| Formula | Space group | Theory | Result | experimental value |
|---|---|---|---|---|
| barium holmium nickel oxide (BaHoNi2O5) | P4/mmm | r2SCAN | ρ_calc 7.60 g/cm3; energy above the convex hull of competing phases 17 meV per atom; total DOS at the Fermi energy 0.10 per eV per atom | - |
| Na2SrSbH | P4_2/mmc | r2SCAN+rVV10 | ρ_calc 3.64 g/cm3; energy above the convex hull of competing phases 38 meV per atom; cohesive energy (E_coh) 2.57 eV per atom | - |
| TlSCl7 | P3 | r2SCAN | ρ_calc 2.52 g/cm3; energy above the convex hull of competing phases 38 meV per atom; cohesive energy (E_coh) 2.07 eV per atom | - |
| rhenium aluminum boride (ReAl3B8) | R-3m | r2SCAN | ρ_calc 5.72 g/cm3; total DOS at the Fermi energy 0.20 per eV per atom | - |
| calcium iridium phosphide (CaIr2P2) | P3_221 | r2SCAN | ρ_calc 9.06 g/cm3; energy above the convex hull of competing phases -28 meV per atom; cohesive energy (E_coh) 5.65 eV per atom | - |
| magnesium ruthenium hydride (Mg2RuH2) | I4/mmm | r2SCAN | ρ_calc 4.52 g/cm3; energy above the convex hull of competing phases 28 meV per atom; cohesive energy (E_coh) 3.16 eV per atom | - |
| LuZnCCl | P-3m1 | r2SCAN+D4 | ρ_calc 7.15 g/cm3; energy above the convex hull of competing phases 139 meV per atom | - |
| KTi3NbO9 | Pmn21 | r2SCAN | ρ_calc 3.86 g/cm3; energy above the convex hull of competing phases 5 meV per atom; cohesive energy (E_coh) 6.48 eV per atom | - |
| lanthanum nickel carbide | Amm2 | r2SCAN | ρ_calc 6.61 g/cm3; cohesive energy (E_coh) 6.30 eV per atom; total DOS at the Fermi energy 0.506 per eV per atom | - |
| LuCrSeS | Cm | r2SCAN | ρ_calc 6.09 g/cm3; energy above the convex hull of competing phases 179 meV per atom; cohesive energy (E_coh) 4.73 eV per atom | - |
| Zr2PCl2 | R-3m | optB86b-vdW | ρ_calc 4.58 g/cm3; energy above the convex hull of competing phases 63 meV per atom; total DOS at the Fermi energy 0.47 per eV per atom | - |
| copper(II) sulfide | P-3m1 | r2SCAN+rVV10 | ρ_calc 4.79 g/cm3; cohesive energy (E_coh) 3.85 eV per atom; total DOS at the Fermi energy 0.269 per eV per atom | CuS (P63/mmc): cohesive energy = 670.2 kJ/mol (298.15 K, atomisation enthalpy at 298 K); CuS (covellite, P63/mmc): density = 4.681 g/cm³ |
| Ca-Al compound CaAl2 | Imma | r2SCAN | ρ_calc 2.30 g/cm3; energy above the convex hull of competing phases 33 meV per atom; cohesive energy (E_coh) 3.42 eV per atom; total DOS at the Fermi energy 0.31 per eV per atom | CaAl2 (Fd-3m): density = 2.405 g/cm³ (X-ray density) |
| barium protactinium sulfide (Ba2PaS6) | I-4m2 | r2SCAN | ρ_calc 4.93 g/cm3; energy above the convex hull of competing phases 70 meV per atom; cohesive energy (E_coh) 4.92 eV per atom; total DOS at the Fermi energy 0.31 per eV per atom | - |
| K2Ca3Si3O10 | P-1 | r2SCAN | ρ_calc 3.00 g/cm3; energy above the convex hull of competing phases -6 meV per atom; cohesive energy (E_coh) 5.86 eV per atom | - |
| sodium molybdenum sulfide (NaMo2S4) | C2/m | r2SCAN | ρ_calc 4.25 g/cm3; energy above the convex hull of competing phases 7 meV per atom; cohesive energy (E_coh) 4.47 eV per atom; total DOS at the Fermi energy 0.16 per eV per atom | - |